compound & space group & case & theory & remark & result \\
\hline
monoclinic WVGeSi3 & Cm, monoclinic & - & WC & - & density of states within about 0.2 eV of the Fermi energy 0.335 states/eV per atom \\
orthorhombic SnPb3S4 & Cmmm, orthorhombic & at a pressure of 6 GPa & DFT (LDA) & without LO-TO splitting & highest optical phonon frequency at Γ 274 1/cm \\